DFT results

compound & system & method & remark & reactive adsorption energy from the gas (negative if exothermic) [eV] \\
\hline
SiH3Cl/monoclinic ZrO2(-111) adsorption system, bare surface & coverage 0.75 per nm², reacted: split into SiH3 (on O) and Cl (on Zr), 1 Si-Cl bond opened & RPBE-D3//r²SCAN+rVV10 & not checked against measurements; other products may be lower & -1.75 \\